DFT results

SevenNet-0 (machine-learned potential) predicts that CdMn₃Te₄ (space group R3m) has an average volume per atom of 33.3 Å^3/atom.

PET-OMat-S (machine-learned potential) predicts that CuMgSe₂ (space group R3m) (uniaxial [0001] strain of -1%) has an average volume per atom of 23.7 Å^3/atom.